formula & space group & system & theory & remark & result \\
\hline
WC-type tantalum nitride & - & diffusion of the Co_Ta-V_Ta complex, path: the lowest for long-range travel within one plane & RPBE & a rival form or path lies close; not checked against measurements & migration volume (positive if pressure raises the barrier) 3.8 Å³; slope of the migration barrier with tensile biaxial strain in the (001) plane -164 meV/%; slope of the migration barrier with tensile strain under uniaxial stress along [100] (minimum over orientations) -107 meV/%; slope of the migration barrier with tensile strain under uniaxial stress along [100] (maximum over orientations) 40 meV/% \\
θ-Al2O3 & C2/m & Mo migration by the interstitial mechanism, path: the lowest for long-range travel along one line, charge +2 & HSE & a rival form or path lies close; not checked against measurements & migration volume (positive if pressure raises the barrier) 2.8 Å³ \\
wurtzite BeO & P63mc & W migration by the interstitial mechanism, path: the lowest for long-range travel within one plane, charge +2 & DD-r2SCAN & a rival form or path lies close; not checked against measurements & migration volume (positive if pressure raises the barrier) 2.4 Å³ \\
m-zirconia & - & Hfᵢ migration, path: the lowest for long-range travel along one line, charge +2 & r²SCAN & a rival form or path lies close; energies and stresses disagree on it; not checked against measurements & migration volume (positive if pressure raises the barrier) 5.7 Å³ \\